Calculated properties

| Formula | Symmetry | expt. | Functional | Remark | Formation energy per atom [eV/atom] |
|---|---|---|---|---|---|
| Pb5S4Te | R-3m | - | HSE06 | - | -0.5 |
| TlSnF₃ | #148 | - | r2SCAN+rVV10 | - | -2.2 |
| Sn₄GeSe₅ | #79 | - | WC | doubtful: it includes the strain energy of another functional's geometry | -0.4 |
| AgCoP | F-43m | - | MACE-MPA-0 (machine-learned potential) | - | 0.2 |
| CsAlSe₃ | #9 | - | BEEF-vdW | - | -1.0 |
| TaPt | #51 | - | optB86b-vdW | - | -0.6 |
| Y4Se3O4 | Amm2 | - | MACE-MPA-0 (machine-learned potential) | - | -2.9 |
| La₂AgSn | #225 | - | PBEsol | - | -0.5 |
| ScGa4N5 | I4/m | - | LDA | doubtful: it includes the strain energy of another functional's geometry | -0.7 |
| SrRuZnH6 | R3m | - | RPA@r2SCAN | - | -0.3 |
| Si₃Ge₂Sn | #156 | - | PET-OMat-S (machine-learned potential) | - | 0.1 |
| BaIrH₆ | #166 | - | r2SCAN | - | -0.2 |
| AuInBi | #186 | - | PBEsol | - | -0.1 |
| Ba₂ZnCd | #225 | - | PBEsol+SOC | - | -0.2 |
| TaNbNi | #46 | - | PBEsol | - | -0.2 |
| MgCdGe₂P₄ | #82 | - | PET-MAD-S 1.6 (machine-learned potential) | - | -0.3 |
| CaGaSi | #47 | - | rVV10 | doubtful: it includes the strain energy of another functional's geometry | -0.4 |
| ScNiZn₄ | #187 | - | r2SCAN | - | -0.3 |
| Cu₂Ga₂S₃Te | #156 | - | rVV10 | - | -0.3 |
| wurtzite ZnSe | P63mc | ZnSe (F-43m): formation enthalpy -163.2 kJ/mol (298 K) | r2SCAN+D3(BJ) | doubtful: it includes the strain energy of another functional's geometry | -0.8 |
| MoSTe | P-6m2 | - | HSE06+D3(BJ) | - | -0.6 |
| MgZrF6 | Fm-3m | - | HSE06 | - | -3.9 |
| NbP₂ | #12 | - | LDA | - | -0.8 |
| Zr₃Te₂Se | #155 | - | RPA@r2SCAN | - | -1.2 |
| Zr₈Fe₃Ni | #89 | - | PBEsol | - | -0.2 |
| MoCu₄ | #139 | - | PBEsol | - | 0.1 |
| Ni₂VPO₇ | #8 | - | PBEsol | - | -1.7 |
| In₂AlGaSe₄ | #121 | - | PET-OMAD-S (machine-learned potential) | - | -0.6 |
| Cu₂VTeS₃ | #8 | - | r2SCAN | doubtful: it includes the strain energy of another functional's geometry | -0.5 |
| Sc₄InGaN₂ | #187 | - | MS-PBEl | - | -1.2 |
| LiSnP | #186 | - | revTPSS | doubtful: it includes the strain energy of another functional's geometry | -0.2 |
| Ga₅PSb₄ | #82 | - | LDA | - | -0.2 |